Compound; Case; Theory; Wiberg bond order (WBO) of the zinc–oxygen bond to the leaving group; Partial charge on the central Zn from IAO population analysis [e]; IAO charge on the leaving O [e]
second transition state in the aqueous cleavage of the Zn-O bond of Zn(OH)(H2O)2-OZn(OH)(H2O)2 (a cluster model of an oxide of In, Ga, Zn or Sn, such as IGZO or ITO) by H2SO4; "3 further explicit waters, etchant at 1 mol/L, its parts already together, a path on which the metal first binds the new group; at this point: Zn-O breaks"; ωB97M-V/SMD//B3LYP-D4; 0.04; 1.56; -1.04